DFT results

At the DFT-r2SCAN level, TlY7N7 in No. 123 shows a total magnetic moment per atom of 0.00 μ_B/atom.

At the r²SCAN+rVV10 level, CaInN in P63mc shows a total magnetic moment per atom of 0.00 μ_B/atom.

At the DFT-r2SCAN level, Li7SrCo10Al12 in No. 129 (remark: the magnetic order is undecided) shows a total magnetic moment per atom of 0.09 μ_B/atom.

At the DFT-r2SCAN level, CsSr2Au3 in No. 63 shows a total magnetic moment per atom of 0.00 μ_B/atom.

According to r²SCAN+U+rVV10, Fe6O7 in No. 5 has a total magnetic moment per atom of 0.00 μ_B/atom.

At the DFT-r2SCAN level, niobium indium carbide MAX phase shows a total magnetic moment per atom of 0.00 μ_B/atom.

According to r²SCAN+rVV10, Si3As4Te12 in No. 220 has a total magnetic moment per atom of 0.00 μ_B/atom.

According to DFT-r2SCAN, CsSc2W6Si6N18 in No. 38 has a total magnetic moment per atom of 0.00 μ_B/atom.

According to DFT-r2SCAN, Y4BiSe4 in No. 87 has a total magnetic moment per atom of 0.00 μ_B/atom.

At the DFT-r2SCAN level, MnCdZn14Ge16As24P8 in No. 1 shows a total magnetic moment per atom of 0.00 μ_B/atom.

According to r²SCAN+U, Cu2Ni2Mo3O12 in No. 15 has a total magnetic moment per atom of 0.00 μ_B/atom.

According to r²SCAN+rVV10, Nb3V2Te4 in Cm has a total magnetic moment per atom of 0.00 μ_B/atom.

At the r²SCAN+rVV10 level, B2AsP in No. 160 shows a total magnetic moment per atom of 0.00 μ_B/atom.

At the DFT-r2SCAN level, Zr2Ni5Rh in Amm2 (remark: the magnetic order is undecided) shows a total magnetic moment per atom of 0.06 μ_B/atom.

At the DFT-r2SCAN level, Zr3AsN3 in No. 162 shows a total magnetic moment per atom of 0.00 μ_B/atom.

According to r²SCAN+rVV10, Rb6PbBr8 in R-3 has a total magnetic moment per atom of 0.00 μ_B/atom.